TiTaNbN3 (space group C2/c) was studied in rSCAN, where its calculated bandgap equals 0.00 eV.